Simulation summary

- BiSbSeTe2 in C2/m, freestanding sheet, 1 ML: PBE+D3(BJ) cleavage energy 0.43 J/m2
- InAl2NP2 (11-20) surface in P3m1, film 5.6 angstroms in thickness: PBEsol+D3(BJ) electron affinity χ 4.53 eV
- ordered Cd0.5Zn0.5S0.5Se0.5 in Pmm2, neutral sulfur vacancy, biaxial ε∥ = +0.75% on (100) ≡ {100}_tet, 32 atoms/cell, μi from the pure elements: PET-OMAD-S (machine-learned potential) defect formation energy 2.88 eV
- HfMoO5 in Pmn21, (100) surface, 9.6 Å film: DFT (PBEsol) calculated E_gap 1.50 eV